DFT results

We ran r2SCAN+rVV10 on C$_{12}$H$_{8}$N$_{2}$O$_{6}$S (space group P2$_{1}$) and found that its electrons per atom (filled shells, C 2p) is 2.8, its band centre from the valence band top (filled shells, C 2p) is -4.22 eV, its electrons per atom (filled shells, H 1s) is 0.7, its band centre from the valence band top (filled shells, H 1s) is -5.19 eV, its electrons per atom (filled shells, O 2p) is 4.5 and its band centre from the valence band top (filled shells, O 2p) is -3.09 eV. We ran r2SCAN+rVV10 on RbSnS4 (space group P21/c) and found that its elastic constant (C11) is 36.8 GPa, its elastic constant (C12) is 15.8 GPa, its elastic constant (C13) is 14.7 GPa, its elastic constant (C22) is 70.6 GPa, its elastic constant (C23) is 16.6 GPa and its elastic constant (C33) is 23.5 GPa. When Ca$_{2}$AgAu (space group Pmc2$_{1}$) is calculated with DFT (r2SCAN), the states at Fermi level with spin-orbit coupling is 0.49 per eV per atom. We ran r2SCAN+rVV10 shifted to the HSE06 gap on LaAuTe$_{2}$ (space group P-42$_{1}$m) and found that its refractive index at long wavelengths is 3.32, its electronic permittivity is 11.0, its refractive index at 589 nm is 4.05, its birefringence at long wavelengths is 0.154, its birefringence at 589 nm is 0.368 and its onset of direct absorption at 1 per μm is 1.10 eV. When Gd$_{3}$RuO$_{7}$ (space group Cmcm) is calculated with DFT (r2SCAN), the elastic constant (C44) is 68.7 GPa, the elastic constant (C55) is 101 GPa and the elastic constant (C66) is 84.1 GPa. We ran DFT (r2SCAN) on Co2Se3 (space group R-3c) and found that its interband ε2 (3 eV) is 19 and its interband ε2 (5 eV) is 5.4. We ran DFT (r2SCAN) on Sr$_{3}$Rh$_{8}$B$_{6}$ (space group Fmmm) and found that its states at the Fermi level is 0.27 per eV per atom. When BaAg3Sn2 (space group C2/m) is calculated with DFT (r2SCAN), the volume is 26 Å³ per atom.